Computed values

| formula | space group | functional | result | measured |
|---|---|---|---|---|
| MoCoNi | I4mm | PBEsol | theoretical density 9.940 g/cc; mean NN distance 2.493 Å; a-axis lattice constant 2.592 Å; c-axis length 10.62 Å; mean Mo-site bond distance (CN = 12) 2.595 Å | - |
| Mg3Hf2O7 | Cmc21 | PBEsol | theoretical density 6.724 g/cc; mean NN distance 2.018 Å; a-axis lattice constant 18.48 Å; cell length b 5.325 Å; c-axis length 5.440 Å; mean Hf-site bond distance (CN = 6) 2.074 Å | - |
| VPtSi | F-43m | PBEsol | theoretical density 9.479 g/cc; mean NN distance 2.498 Å; a-axis lattice constant 5.770 Å; mean Pt-site bond distance (CN = 8) 2.498 Å | - |
| wurtzite cadmium sulfide | P6$_3$mc | PBEsol | theoretical density 4.847 g/cc; mean NN distance 2.522 Å; a-axis lattice constant 4.126 Å; c-axis length 6.715 Å; mean S-site bond distance (CN = 4) 2.524 Å | density 4.82 g/cm³ (hexagonal, 298 K), a = 4.135, c = 6.749 Å (wurtzite, 298 K) |
| TiO$_2$ (titanium dioxide) | P4$_2$/nmc | r²SCAN | theoretical density 4.494 g/cc; mean NN distance 1.884 Å; a-axis lattice constant 3.367 Å; c-axis length 5.205 Å; mean Ti-site bond distance (CN = 4) 1.884 Å | TiO2 (phase not stated): density 4 g/cm³ |
| cubic perovskite strontium zirconate | - | PBE | theoretical density 5.186 g/cc; mean NN distance 2.259 Å; a-axis lattice constant 4.172 Å; mean Zr-site bond distance (CN = 6) 2.086 Å | density 5.48 g/cm³ (cubic, theoretical (X-ray) density), a = 4.154 Å (cubic perovskite, high-temperature phase, stable above 1360 K) |
| ZrS2 | P42/nmc | PBE | theoretical density 4.130 g/cc; mean NN distance 2.555 Å; a-axis lattice constant 4.417 Å; c-axis length 6.403 Å; mean S-site bond distance (CN = 2) 2.555 Å | ZrS2 (hexagonal, P-3m1): density 3.82 g/cm³ (theoretical density) |
| Mg$_2$Mn$_3$O$_8$ | C2/m | PBEsol | theoretical density 4.356 g/cc; mean NN distance 1.898 Å; a-axis lattice constant 10.12 Å; cell length b 5.673 Å; c-axis length 4.799 Å; lattice parameter β (conventional cell) 109.2 deg | - |